First-principles data

tetragonal NbRuRhAl (P4mm) was studied in GGA-PBEsol (remark: without LO-TO splitting), where its highest optical phonon frequency at Γ equals 348 cm-1.
The (100) surface of Sr2ZnNAs (P21/m) (19.5 Å film) was studied in PBEsol+U, where its CBM depth below vacuum equals 1.77 eV.
Within GGA-PBEsol, a (100) film of MgLaIrGe2 (about 12 Å thick, with Sc for the outermost La) is found to have an average nearest-neighbor distance of 2.600 Å, a height difference Δz between the highest and lowest atoms of 10.97 Å and a substituent–host nearest-neighbor distance in the film of 2.860 Å.
Ba2SiS4 (P21/m) was studied in r²SCANh, where its calculated largest Eg near the Fermi energy equals 4.180 eV and its calculated HOMO-LUMO energy gap ΔEHL equals 4.180 eV.
Within r²SCAN, Zr substituting for W in WO3 (P-421m) (1 in 8) (remark: doubtful) is found to have a ΔE_sub of 1.05 eV.
Fe_Cu (q = 0) in orthorhombic FePtCu (Imm2) (27-atom cell, from the pure elements) was studied in SevenNet-l3i5 (machine-learned potential) (remark: doubtful: it relaxed to a cell whose proportions differ from the given one's by over 8%), where its defect formation enthalpy ΔHf equals -0.14 eV.
As_Cr (q = 0) in cubic CrAsTe (P2_13) (24-atom cell) was studied in GGA-PBEsol, where its net μ_spin per cell equals 20.96 μ_B and its largest on-site spin moment equals 2.897 μ_B.
Within LDA, the (010) surface of HgGeSe (P21/m) (9.9 Å film) is found to have a CBM depth below vacuum of 4.49 eV.
Within N12, a neutral N interstitial in AlB3N4 (P-43m) (32-atom cell, from the pure elements) is found to have a defect formation enthalpy ΔHf of 5.58 eV.
monoclinic Co2PtAl4 (C2/m) was studied in r²SCAN, where its volume per atom equals 13.4 Å³/atom.
Rh_As in tetragonal Cu3AsS4 (I-42m) (1 in 4) was studied in SCAN+rVV10, where its density of states N(E) averaged over approximately EF ± 0.4 eV equals 0.248 states/eV per atom.
monoclinic Y2Cr2CoAl (C2/m) was studied in GGA-PBEsol, where its ρ_calc equals 6.206 g/cm3, its average nearest-neighbor distance equals 2.641 Å, its unit-cell edge length a equals 9.169 Å, its unit cell dimension b equals 4.840 Å, its unit-cell edge length c equals 5.388 Å and its ∠(a, c) of the conventional cell equals 124.6 °.
triclinic CaLa2RhS2O4 (P-1) was studied in r²SCAN, where its magnetic moment per atom equals 0.10 μB per atom.
Au_Pt (4-fold site) in tetragonal Ca2Pt3PdAl4 (P-4m2) (1 in 12) was studied in r²SCAN-L, where its density of states N(E) averaged over approximately EF ± 0.4 eV equals 0.489 states/eV per atom.
Within LDA, orthorhombic PbSnSeTe (Pmm2) is found to have a volume per atom of 28.8 Å³/atom.
Within SevenNet-0 (machine-learned potential), In_Ge in tetragonal BaPdSiGe2 (I4mm) (1 in 10) is found to have a ΔE_sub of 0.14 eV.
monoclinic Ca2Ni2Ge (C2/c) was studied in MVS, where its density of states N(E) averaged over approximately EF ± 0.2 eV equals 0.574 states/eV per atom.
Within HSE06+D3(BJ), Te_S (site 2 of 3) in monoclinic Ta2PdS6 (C2/m) (1 in 18) is found to have a density of states N(E) averaged over approximately EF ± 0.4 eV of 0.047 states/eV per atom.
Within HSE, the (100) facet of orthorhombic Li2ZrO3 (Cmmm) (4.2 Å film) is found to have an average nearest-neighbor distance of 1.950 Å, a slab thickness between the outermost nuclei of 2.323 Å and a shortest interatomic distance of 1.910 Å.
A neutral Hf vacancy in HfZrW2C4 (C2/m) (32-atom cell) was studied in r²SCAN, where its average outward relaxation of the first-neighbor shell around the defect equals 0.017 Å and its largest atomic shift in the host crystal equals 0.222 Å.
Within HSE, the (100) surface of Pt8Ge (I4/mmm) (8.3 Å film) is found to have a calculated bandgap energy of 0.00 eV.
Se substituting for Br in Zn2PBr (P-4m2) (1 in 8) was studied in r²SCAN+D4, where its calculated largest Eg near the Fermi energy equals 1.871 eV and its calculated HOMO-LUMO energy gap ΔEHL equals 0.000 eV.
Within LDA, a freestanding sheet of 4H-AgI (1 layer) is found to have a CBM depth below vacuum of 3.96 eV.
orthorhombic Ba2Sr2TiCoO8 (Amm2) was studied in GGA-PBEsol, where its magnetic moment per atom equals 0.07 μB per atom.
orthorhombic Ag5In2Sn (Pmmm) was studied in MS0 (remark: doubtful: it includes the strain energy of another functional's geometry), where its formation energy equals -0.02 eV atom⁻¹.
Within r²SCAN+rVV10, Mn_Cu in tetragonal ScNiCu (I4mm) (1 in 9) is found to have a ΔE_sub of 0.14 eV.
Vac_Nb (q = 0) (site 2 of 2) in hexagonal Ti2Nb3CN4 (P-6m2) (40-atom cell) was studied in rev-vdW-DF2, where its density of states N(E) averaged over approximately EF ± 0.4 eV equals 0.451 states/eV per atom.
Within HSE, a thin film exposing the (001) face of NiPt (about 8 Å thick, with Ru for the outermost Ni) is found to have a calculated bandgap energy of 0.00 eV.
trigonal ULa2O6 (P-3m1) was studied in HISS+SOC, where its calculated bandgap energy equals 3.71 eV.
Within GGA-PBEsol, WMo2Cr (P4/mmm) is found to have a volume per atom of 14.5 Å³/atom.
Bi substituting for C in AgNCO (P21/m) (1 in 8) was studied in PBE0-1/3 (remark: doubtful), where its calculated largest Eg near the Fermi energy equals 3.501 eV.
Within r²SCAN+D3(BJ), Ta substituting for Sc (site 2 of 3) in LaSc3Zn4 (P4/mmm) (1 in 12) is found to have a density of states N(E) averaged over approximately EF ± 0.4 eV of 0.806 states/eV per atom.